{"formula": "the reaction Ni(EtCp)2* → Ni(cyclo[C(CHCH3)CHCHCHCH])(EtCp)* + H* on Ni/Si-terminated NiSi(111) precovered with 3.9 CH3 per nm²", "case": "1.54 nm² cell", "xc": "RPBE//rev-vdW-DF2", "transition-state destabilisation relative to the clean surface, both energies referenced to the gas (positive = less stable) [eV]": 0.98}
{"formula": "α-Al2O3", "sg": "R-3c", "case": "Tc on Al's site, in its lowest form at each charge", "xc": "DD-r²SCAN", "remark": "the supercell may bias an open shell's anisotropy; not checked against measurements", "dE_f/dε for biaxial strain in the (001) plane, tension positive, q = 0 [meV/%]": -212, "strain derivative of the defect formation energy for uniaxial stress along [100] (tensile strain positive), charge state 0, minimum over defect orientations [meV/%]": -82, "maximum ∂E_form/∂ε over orientations, uniaxial tension along [100] with lateral relaxation, charge state 0 [meV/%]": -63}
{"formula": "baddeleyite-type HfO2", "case": "Si-Si pair (Si(Hf)–Si(Hf)), in its lowest form at each charge", "xc": "hybrid DFT (HSE06)", "remark": "it may have changed its form; not checked against measurements", "change in defect formation energy at -2% biaxial strain in the (001) plane for charge state -2, with the Fermi level at the VBM [meV]": -238}
{"formula": "Ru(0001), with a quarter layer of O in hcp hollows (2×2)", "case": "band of the skeletal bend at C bonded to three C and Pt (mixed with the skeletal bend at Pt bonded to seven C and two Ru; skeletal bend at CH bonded to two C and Pt; the lower in wavenumber of 2 such; one mode per cell) at the reacting site after the step Pt(MeCp)Me3 → Pt(MeCp)Me2* + Me*, 1.0 nm² cell", "xc": "r²SCAN+rVV10", "remark": "the product may have lower forms", "fraction of the band's vibrational character from the assigned motion [%]": 43}
{"formula": "interstitial Mo in densified vitreous SiO2", "case": "charge +1, mean over cells", "xc": "PBEsol on r²SCAN geometries", "remark": "not checked against measurements; the glass is a bond-switching model", "barrier to diffuse 10 Å from its lowest-energy site [eV]": 1.25}
{"formula": "rutile (TiO2)", "case": "Mg-vacancy pair (Mg(Ti)–V(O)), charge +1, spin 1/2, about C1 symmetry, nucleus: O with 2 Ti at 1.99 to 2.24 Å and 1 Mg at 2.00 Å, with the most spin", "xc": "hybrid DFT (HSE06)", "remark": "this charge is never the stable one", "smallest-magnitude principal value of the ¹⁷O hyperfine tensor [MHz]": 76.4, "¹⁷O HFC principal value Aii (second largest in magnitude) [MHz]": 79.3, "¹⁷O HFC principal value Aii (greatest in magnitude) [MHz]": -309, "core-polarization contribution to the ¹⁷O isotropic hyperfine coupling constant [MHz]": 111}
{"formula": "zinc-blende GaAs", "sg": "F-43m", "case": "Ga on As's site next to Te on As's site, charge 0, spin 1/2, about Cs symmetry, nucleus: Ga with 1 Ga at 2.39 Å, 2 As at 2.44 Å and 1 Te at 2.77 Å, 2.39 Å from the atom with the most spin", "xc": "PBEsol on HSE06 geometries", "remark": "the isotropic part lacks core polarization", "Fermi contact term for ⁶⁹Ga [MHz]": 183, "⁶⁹Ga anisotropic hyperfine parameter b (A∥ = a + 2b) [MHz]": 9.41}
{"formula": "O vacancy holding one H in amorphous In-Sc oxide (In:Sc = 5:1)", "case": "mean over sites", "xc": "hybrid DFT (HSE06)", "remark": "a learned potential made the glass; not checked against measurements; leaves out levels buried in the valence band, so may be too shallow; some of its traps are shallow in r2SCAN, and may ionise in a larger cell", "occupied Kohn–Sham defect level relative to the CBM, q = -1 [eV]": -0.95}
{"formula": "amorphous InGaZnO4 with 6.9 OH/nm²", "case": "band of the O-H stretch of weakly hydrogen-bonded OH bonded to Ga (one mode per cell) at the reacting site after the step O-H* + AlMe3 → O-AlMe2* + CH4, 1.2 nm² cell", "xc": "r²SCAN+rVV10", "remark": "such values missed their lab check in r2SCAN+rVV10; one small patch, and a learned potential made the glass; the product may have lower forms; rough for a hydrogen-bonded group", "anharmonic frequency (Morse estimate) [cm-1]": 3573}
{"formula": "the gas-phase ligand exchange TaHI4 + AlH3 → TaH2I3 + AlH2I", "xc": "CCSD(T)//ωB97X-D3(BJ)", "remark": "not checked against measurements", "heat of reaction ΔH at 298 K [kJ/mol]": -13.2}
{"formula": "clean β-Si3N4(0001) slab", "case": "surface Si atom (bonded to 3 N, and to Cl of the adsorbate; 0.3 Å below the adsorbate-free surface's top heavy atom; Si-N 1.60 to 1.77 Å, Si-adsorbate Cl 2.19 Å) beside intact adsorbed Si2Cl6, coverage 0.67 per nm²", "xc": "PBEsol ΔSCF on r²SCAN+rVV10 geometries", "remark": "its lab check passed, but had no case like this; the surface is metastable, as it has a lower form; partly dissociated, with a bond stretched by over 18%; at best metastable, as a reacted form is lower", "Si 2p3/2 binding energy (referenced to the vacuum level of the adsorbate-free surface, calibrated to one measured line) [eV]": 106.82, "EB(Si 2p3/2) − EB(substrate Si 2p3/2) [eV]": 0.09}
{"formula": "surface reaction cyclo[C(CCH3)CHCHCHCH](ads) → cyclo[C(CCH2)CHCHCHCH](ads) + H(ads) on CoSi2(110) with mixed Co/Si termination", "xc": "harmonic transition-state theory on RPBE//rev-vdW-DF2", "remark": "the surface itself rearranges", "log10(kf/s⁻¹) at 200 °C": 2.9, "log10(kf/s⁻¹) at 300 °C": 4.6, "log10(kf/s⁻¹) at 400 °C": 5.7}